Task: estimate the DFT-PBEsol result for tetragonal Ti2NbSn (P4/mmm, no. 123).
Answer: bulk modulus K 132 GPa

Q: What does optB88-vdW give for rhombohedral AlSiS (R-3m, no. 166) (pressure: 4 GPa)?
A: The average volume per atom is 20.6 Å³ per atom.

Q: What does DFT-PBEsol give for trigonal ScTlSnBr6 (P312, no. 149) (under uniaxial strain of +1.5% in the [1-100] direction) (remark: without LO-TO splitting)?
A: The highest-frequency Γ mode without LO–TO splitting is 227 cm-1.

Q: What does PBEsol+DMFT give for orthorhombic HfPtNiCu (Pmmm, no. 47)?
A: The calculated electronic band gap is 0.00 eV.